Computed values

According to HISS, a near-interface Ga dangling bond (three N neighbours) with an extra Br, SiO$_{2}$ on polar-face GaN (d = 0.7 Å into GaN, interface 1: Ga-polar GaN(0001)/SiO$_{2}$) (remark: one site in one model; a metastable level in HSE06; a lower structure may be missing; the passivant also bonds to other atoms; a nearby site is lower; a lower state of another sort isn't counted; the same calculation in HSE06 missed its lab check) has a +2/+1 trap level above the GaN valence band edge of 1.06 eV. According to DFT (r2SCAN), F on N's site with added H near the interface of Al2O3 on GaN(0001) (6.2 Å into the GaN from interface 1, the Ga face, (0001), of GaN against Al2O3) (remark: one site in one model; the same calculation in HSE06 missed its lab check) has a +3/+1 trap level above the GaN valence band edge of 0.73 eV.